Calculated properties

| Compound | Symmetry | Theory | Remark | Result | measured |
|---|---|---|---|---|---|
| H6InLiRu | P312, trigonal | DFT (LDA) | - | volume 9.4 Å³/atom | - |
| BaCdIn3 | I-4m2, tetragonal | HISS | - | density of states within about 0.2 eV of the Fermi energy 0.250 states/eV per atom | - |
| Br2S2Zr | C2/m, monoclinic | BEEF-vdW | doubtful | effective mass of electrons 2.94 mₑ | - |
| NbPt | P4/mmm, tetragonal | vdW-DF3-opt2 | - | computed Eg 0.00 eV | NbPt (phase not stated): band gap = 0 eV (a metal, no gap) |